Computed values

Compound & Space group & Functional & Frequency of the lowest Γ-point optical mode (negative values denote imaginary frequencies) [1/cm] \\
\hline
InGaS$_{2}$ & P6$_{3}$mc & r²SCAN+rVV10 & 21.73 \\